Computed values

We ran r2SCAN+rVV10 shifted to the HSE06 gap on RbSmCdCl₆ in P3̄1c (remark: 4f levels left out) and found that its photon energy at which the direct absorption coefficient reaches 1 μm⁻¹ is 5.73 eV, its theoretical onset energy in excess of the band gap E_g is 0.06 eV, its photon energy at which the direct absorption coefficient reaches 10 μm⁻¹ is 6.12 eV, its absorption coefficient at 589 nm from direct transitions is 0.00 per μm and its limiting efficiency of a 0.5-micrometre-thick solar cell based on the direct absorption spectrum is 0.0 %. We ran r2SCAN shifted to the HSE06 gap on calcium pyrophosphate in P2₁/c and found that its photon energy at which the direct absorption coefficient reaches 1 μm⁻¹ is 8.24 eV, its theoretical onset energy in excess of the band gap E_g is 0.80 eV, its photon energy at which the direct absorption coefficient reaches 10 μm⁻¹ is 8.93 eV, its absorption coefficient at 589 nm from direct transitions is 0.00 per μm and its limiting efficiency of a 0.5-micrometre-thick solar cell based on the direct absorption spectrum is 0.0 %. When copper molybdate-III is calculated with r2SCAN shifted to the HSE06 gap, the photon energy at which the direct absorption coefficient reaches 1 μm⁻¹ is 3.37 eV, the theoretical onset energy in excess of the band gap E_g is 0.00 eV, the photon energy at which the direct absorption coefficient reaches 10 μm⁻¹ is 3.48 eV, the absorption coefficient at 589 nm from direct transitions is 0.00 per μm and the limiting efficiency of a 0.5-micrometre-thick solar cell based on the direct absorption spectrum is 1.8 %. We ran r2SCAN+rVV10 shifted to the HSE06 gap on LiH6I in Immm and found that its photon energy at which the direct absorption coefficient reaches 1 μm⁻¹ is 5.88 eV, its theoretical onset energy in excess of the band gap E_g is 0.04 eV, its photon energy at which the direct absorption coefficient reaches 10 μm⁻¹ is 6.23 eV, its absorption coefficient at 589 nm from direct transitions is 0.00 per μm and its limiting efficiency of a 0.5-micrometre-thick solar cell based on the direct absorption spectrum is 0.0 %. When C₅H₁₂GaN in P2₁/c is calculated with r2SCAN+rVV10 shifted to the HSE06 gap, the photon energy at which the direct absorption coefficient reaches 1 μm⁻¹ is 6.33 eV, the theoretical onset energy in excess of the band gap E_g is 0.30 eV, the photon energy at which the direct absorption coefficient reaches 10 μm⁻¹ is 6.83 eV, the absorption coefficient at 589 nm from direct transitions is 0.00 per μm and the limiting efficiency of a 0.5-micrometre-thick solar cell based on the direct absorption spectrum is 0.0 %. We ran r2SCAN+rVV10 shifted to the HSE06 gap on C₁₀H₄Br₄N₂ in Cc and found that its photon energy at which the direct absorption coefficient reaches 1 μm⁻¹ is 4.25 eV, its theoretical onset energy in excess of the band gap E_g is 0.07 eV, its photon energy at which the direct absorption coefficient reaches 10 μm⁻¹ is 4.27 eV, its absorption coefficient at 589 nm from direct transitions is 0.00 per μm and its limiting efficiency of a 0.5-micrometre-thick solar cell based on the direct absorption spectrum is 0.0 %. We ran r2SCAN+rVV10 shifted to the HSE06 gap on RbInI₂ in R3̄m and found that its photon energy at which the direct absorption coefficient reaches 1 μm⁻¹ is 3.36 eV, its theoretical onset energy in excess of the band gap E_g is 0.15 eV, its photon energy at which the direct absorption coefficient reaches 10 μm⁻¹ is 3.81 eV, its absorption coefficient at 589 nm from direct transitions is 0.00 per μm and its limiting efficiency of a 0.5-micrometre-thick solar cell based on the direct absorption spectrum is 2.0 %. When Cs₅H₄Br in C2/m is calculated with r2SCAN+rVV10 shifted to the HSE06 gap, the photon energy at which the direct absorption coefficient reaches 1 μm⁻¹ is 3.87 eV, the theoretical onset energy in excess of the band gap E_g is 0.01 eV, the photon energy at which the direct absorption coefficient reaches 10 μm⁻¹ is 3.99 eV, the absorption coefficient at 589 nm from direct transitions is 0.00 per μm and the limiting efficiency of a 0.5-micrometre-thick solar cell based on the direct absorption spectrum is 0.1 %. We ran r2SCAN+rVV10 shifted to the HSE06 gap on RbNa₂AcBr₆ in R3 and found that its photon energy at which the direct absorption coefficient reaches 1 μm⁻¹ is 5.64 eV, its theoretical onset energy in excess of the band gap E_g is 0.05 eV, its photon energy at which the direct absorption coefficient reaches 10 μm⁻¹ is 6.16 eV, its absorption coefficient at 589 nm from direct transitions is 0.00 per μm and its limiting efficiency of a 0.5-micrometre-thick solar cell based on the direct absorption spectrum is 0.0 %. We ran r2SCAN+rVV10 shifted to the HSE06 gap on NaMgBr₃ in P6̄c2 and found that its photon energy at which the direct absorption coefficient reaches 1 μm⁻¹ is 5.46 eV, its theoretical onset energy in excess of the band gap E_g is 0.02 eV, its photon energy at which the direct absorption coefficient reaches 10 μm⁻¹ is 6.33 eV, its absorption coefficient at 589 nm from direct transitions is 0.00 per μm and its limiting efficiency of a 0.5-micrometre-thick solar cell based on the direct absorption spectrum is 0.0 %. When K₂(NH₃)H₂ in Cm is calculated with r2SCAN+rVV10 shifted to the HSE06 gap, the photon energy at which the direct absorption coefficient reaches 1 μm⁻¹ is 4.59 eV, the theoretical onset energy in excess of the band gap E_g is 0.06 eV, the photon energy at which the direct absorption coefficient reaches 10 μm⁻¹ is 4.88 eV, the absorption coefficient at 589 nm from direct transitions is 0.00 per μm and the limiting efficiency of a 0.5-micrometre-thick solar cell based on the direct absorption spectrum is 0.0 %. When vanadyl phosphate in C2/m is calculated with r2SCAN+rVV10 shifted to the HSE06 gap, the photon energy at which the direct absorption coefficient reaches 1 μm⁻¹ is 3.66 eV, the theoretical onset energy in excess of the band gap E_g is 0.31 eV, the photon energy at which the direct absorption coefficient reaches 10 μm⁻¹ is 3.78 eV, the absorption coefficient at 589 nm from direct transitions is 0.00 per μm and the limiting efficiency of a 0.5-micrometre-thick solar cell based on the direct absorption spectrum is 0.6 %. We ran r2SCAN+rVV10 shifted to the HSE06 gap on C₆H₈AgN₃O₂ in P2₁ and found that its photon energy at which the direct absorption coefficient reaches 1 μm⁻¹ is 5.34 eV, its theoretical onset energy in excess of the band gap E_g is 0.06 eV, its photon energy at which the direct absorption coefficient reaches 10 μm⁻¹ is 5.62 eV, its absorption coefficient at 589 nm from direct transitions is 0.00 per μm and its limiting efficiency of a 0.5-micrometre-thick solar cell based on the direct absorption spectrum is 0.0 %. When C₁₅H₁₀N₂O in P1̄ is calculated with r2SCAN+rVV10 shifted to the HSE06 gap, the photon energy at which the direct absorption coefficient reaches 1 μm⁻¹ is 3.95 eV, the theoretical onset energy in excess of the band gap E_g is 0.07 eV, the photon energy at which the direct absorption coefficient reaches 10 μm⁻¹ is 4.01 eV, the absorption coefficient at 589 nm from direct transitions is 0.00 per μm and the limiting efficiency of a 0.5-micrometre-thick solar cell based on the direct absorption spectrum is 0.1 %. When Rb₂MgBe₂Se₄ in C2/m is calculated with r2SCAN shifted to the HSE06 gap, the photon energy at which the direct absorption coefficient reaches 1 μm⁻¹ is 3.74 eV, the theoretical onset energy in excess of the band gap E_g is 0.22 eV, the photon energy at which the direct absorption coefficient reaches 10 μm⁻¹ is 4.65 eV, the absorption coefficient at 589 nm from direct transitions is 0.00 per μm and the limiting efficiency of a 0.5-micrometre-thick solar cell based on the direct absorption spectrum is 0.5 %. When Rb₃K₂NpO₆ in C2/m is calculated with r2SCAN shifted to the HSE06 gap + spin-orbit coupling, the photon energy at which the direct absorption coefficient reaches 1 μm⁻¹ is 3.43 eV, the theoretical onset energy in excess of the band gap E_g is 0.44 eV, the photon energy at which the direct absorption coefficient reaches 10 μm⁻¹ is 4.61 eV, the absorption coefficient at 589 nm from direct transitions is 0.00 per μm and the limiting efficiency of a 0.5-micrometre-thick solar cell based on the direct absorption spectrum is 2.2 %.